DFT results

a-Ga-Zn-O (cation ratio Ga:Zn = 5:1), Ga atom (bonded to 5 O; 2.56 Å from the defect) at interstitial H (charge +1; as a hydroxyl; nearest metals Ga at 2.4 Å, Zn at 2.5 Å, Zn at 2.5 Å, Ga at 2.6 Å and Ga at 2.8 Å) by HSE06 on r²SCAN geometries (remark: such values missed their lab check; a learned potential made the glass) → nuclear quadrupole coupling constant C_Q of ⁷¹Ga -7.8 MHz
amorphous Ga-Zn oxide (Ga:Zn = 2:1), Ga atom (neighbours O at 1.80, 1.81 and 1.86 Å; H at 1.61 Å; nearest metal Ga at 3.04 Å; 1.61 Å from the defect) at an O vacancy holding one H (charge +1; as H on metal; the missing O was bonded to 3 Ga; nearest metals Ga at 1.7 Å, Ga at 2.1 Å, Ga at 3.0 Å, Ga at 3.0 Å and Zn at 3.1 Å) by HSE06 on r²SCAN geometries (remark: such values missed their lab check; a learned potential made the glass; the sign means little, as η is near 1) → nuclear quadrupole coupling constant C_Q of ⁷¹Ga 12.4 MHz, asymmetry ηQ of the quadrupole coupling tensor 0.95
a-In-Ga-O (cation ratio In:Ga = 1:5), Ga atom (bonded to 4 O; to 5 O without the defect; 2.78 Å from the defect) at interstitial H (charge -1; as a hydroxyl; nearest metals Ga at 2.6 Å, In at 2.7 Å, Ga at 2.8 Å, Ga at 2.9 Å and Ga at 3.2 Å) by r²SCAN (remark: such values missed their lab check; a learned potential made the glass; metals trap two of the electrons, and in HSE06 such forms are almost never as stable as charge +1; includes a lasting rearrangement of the glass) → nuclear quadrupole coupling constant C_Q of ⁷¹Ga 26.2 MHz, asymmetry ηQ of the quadrupole coupling tensor 0.19
amorphous oxide with a metal composition of In:Ga:Zn = 2:3:1, Ga atom (bonded to 4 O; 2.96 Å from the defect) at interstitial H (charge -1; as a hydroxyl; nearest metals In at 2.6 Å, Ga at 2.8 Å, In at 2.9 Å, Ga at 3.0 Å and In at 3.1 Å) by HSE06 on r²SCAN geometries (remark: such values missed their lab check; a learned potential made the glass; metals trap two of the electrons, and in HSE06 such forms are almost never as stable as charge +1; includes a lasting rearrangement of the glass) → nuclear quadrupole coupling constant C_Q of ⁷¹Ga 20.0 MHz